Calculated properties

Ag2S4O13 in C2 by r²SCAN+rVV10 → formation energy -1.10 eV/atom
ZrCs2Cl4F2 in #12 by r²SCAN+rVV10 → formation energy -2.82 eV/atom
Mn4F13 (manganese fluoride) in #1 by r²SCAN+rVV10 → formation energy -2.75 eV/atom
TlFeSe2 (thallium iron selenide) in #22 by DFT-r2SCAN → formation energy -0.46 eV/atom
Ti2O3 (titanium oxide) in #71 by DFT-r2SCAN → formation energy -3.16 eV/atom [experiment: Ti2O3 (R-3c): formation enthalpy -1535.5 kJ/mol (298 K)]
PrOs2 in Fd-3m by DFT-PBE → formation energy 0.00 eV/atom
KPt4Ge2 (potassium platinum germanide) in #65, no spin by DFT-r2SCAN → formation energy -0.37 eV/atom
RbAlTe2 in I4/mcm by DFT-PBE → formation energy -0.79 eV/atom
TiBH in R-3m by DFT-r2SCAN → formation energy -0.82 eV/atom
Ti-In compound Ti3In in #223 by DFT-r2SCAN → formation energy -0.18 eV/atom
Mg2Ru5Sb3 in R-3m by DFT-r2SCAN → formation energy -0.21 eV/atom
Ni3C in R-3c by DFT-PBE → formation energy 0.06 eV/atom [experiment: Ni3C (hexagonal, R-3c): formation enthalpy 36 kJ/mol, or 0.0933 eV/atom (298 K)]
Mo3Ta3B2P in #189, no spin by DFT-r2SCAN → formation energy -0.48 eV/atom
CsLuZnSe3 in Cmcm by r²SCAN+rVV10 → formation energy -1.62 eV/atom
MgNaBO3 in #15 by DFT-HSE06 → formation energy -2.49 eV/atom
SrCuCoF7 in C2/c by DFT-r2SCAN → formation energy -2.67 eV/atom